{"formula": "bare Ge(100), with buckled dimers (p(2×2))", "case": "surface Ge atom (bonded to 3 Ge, and to N of the adsorbate; 0.3 Å below the adsorbate-free surface's top heavy atom) beside the adsorbed product of the step SiH3(NiPr2) → SiH3* + NiPr2*, coverage 0.78 per nm²", "xc": "r²SCAN ΔSCF on r²SCAN+rVV10 geometries", "remark": "its lab check passed, but had no case like this; a 3p hole stands in for the 3d one; the product may have lower forms", "E_B(Ge 3d5/2) (adsorbate-free surface E_vac = 0, calibrated to one experimental line) [eV]": 34.22, "ΔE_B(Ge 3d5/2) relative to the substrate line [eV]": 0.42, "initial-state Ge 3d5/2 chemical shift referenced to the substrate signal [eV]": 0.23, "final-state component of the Ge 3d5/2 CLS (referenced to the substrate line) [eV]": 0.19}
{"formula": "OH-terminated α-cristobalite SiO₂(101) bearing 4.9 single Si–OH groups per square nanometer", "case": "Ge atom (in C8H24GeO2SbSi2; bonded to 2 O and Sb, and to O of the surface) of the adsorbed product of the step O-Ge(OMe)3* + Sb(SiMe3)3 → O-Ge(OMe)2(Sb(SiMe3)2)* + SiMe3(OMe) (earlier: Ge(OMe)4 binds at O-H and loses OMe as MeOH), θ = 0.61 nm⁻²", "xc": "r²SCAN ΔSCF on r²SCAN+rVV10 geometries", "remark": "its lab check passed, but had no case like this; a 3p hole stands in for the 3d one; the product may have lower forms; less sure, as electrons probably drifted into a level that the hole pulls down", "E_B(Ge 3d5/2) (adsorbate-free surface E_vac = 0, calibrated to one experimental line) [eV]": 36.98}
{"formula": "bare monoclinic HfO2(001)", "case": "Ge atom (bonded to 4 H) of intact adsorbed GeH4, coverage 0.95 per nm²", "xc": "PBEsol ΔSCF on r²SCAN+rVV10 geometries", "remark": "its lab check passed, but had no case like this; the surface is metastable, as it has a lower form; a 3p hole stands in for the 3d one; at best metastable, as a reacted form is lower", "E_B(Ge 3d5/2) (adsorbate-free surface E_vac = 0, calibrated to one experimental line) [eV]": 36.58}
{"formula": "bare Si0.5Ge0.5(100), with buckled dimers (p(2×2))", "case": "surface Ge atom (bonded to 2 Si and Ge, and to Hf of the adsorbate; 0.2 Å below the adsorbate-free surface's top heavy atom; one of 2 alike) beside intact adsorbed HfCl4, coverage 0.82 per nm²", "xc": "r²SCAN ΔSCF on r²SCAN+rVV10 geometries", "remark": "its lab check passed, but had no case like this; one random arrangement of the alloy; a 3p hole stands in for the 3d one", "E_B(Ge 3d5/2) (adsorbate-free surface E_vac = 0, calibrated to one experimental line) [eV]": 33.45, "ΔE_B(Ge 3d5/2) relative to the substrate line [eV]": -0.46, "initial-state Ge 3d5/2 chemical shift referenced to the substrate signal [eV]": -0.46, "final-state component of the Ge 3d5/2 CLS (referenced to the substrate line) [eV]": 0.00}